A (100)-cut slab of Ru<sub>2</sub>YGeSi (thickness ≈ 8 Å, Co substituted for the outermost Ru) was studied in GGA-PBEsol, where its mean nearest-neighbour (NN) spacing equals 2.391 Å, its thickness t measured between outermost atomic centres equals 6.331 Å and its distance from a substituted site to the nearest host atom in the film equals 2.191 Å. Within r²SCAN, Ta substituting for Ti in a sheet of TiS2 (6.25% Ta) is found to have a thickness t measured between outermost atomic centres of 2.846 Å, a mean distance between the dopant and its 6 nearest neighbours of 2.443 Å and a per-atom area change ΔA/A<sub>0</sub> of -0.149 %.